Calculated properties

Q: What does r2SCAN+rVV10 give for BuOH adsorbed on amorphous SiO2 with 4.1 OH per nm² (molecular adsorbate, areal density 0.69 nm⁻²) (remark: one small patch, and a learned potential made the glass; the surface is metastable, as it has a lower form)?
A: The E_def(surface) is 0.10 eV, the ΔE_def of the adsorbate is 0.03 eV, the adsorbate-surface interaction energy relative to the deformed fragments is -1.32 eV and the E_c^nl contribution to E_ads is -0.39 eV.

Q: What does r2SCAN+rVV10 give for Si(nPr)Cl3 adsorbed on hydroxylated α-Al2O3(0001), with 15.3 bridging OH per nm² (molecular adsorbate, areal density 0.73 nm⁻²)?
A: The E_def(surface) is 0.03 eV, the ΔE_def of the adsorbate is 0.02 eV, the adsorbate-surface interaction energy relative to the deformed fragments is -0.74 eV and the E_c^nl contribution to E_ads is -0.42 eV.

Task: estimate the r2SCAN+rVV10 result for SiMe3Cl adsorbed on Si(100)-(2×1), with one H on each dimer atom (molecular adsorbate, areal density 0.85 nm⁻²).
Answer: E_def(surface) 0.01 eV, ΔE_def of the adsorbate 0.00 eV, adsorbate-surface interaction energy relative to the deformed fragments -0.31 eV and E_c^nl contribution to E_ads -0.24 eV

Q: What does r2SCAN+rVV10 give for SiH2(NHtBu)2 adsorbed on chlorinated monoclinic HfO2(-111), with 2.3 terminal Cl and 6.9 bridging Cl per nm² (coverage 0.76 per nm², intact)?
A: The E_def(surface) is 0.01 eV, the ΔE_def of the adsorbate is 0.09 eV, the adsorbate-surface interaction energy relative to the deformed fragments is -0.76 eV and the E_c^nl contribution to E_ads is -0.54 eV.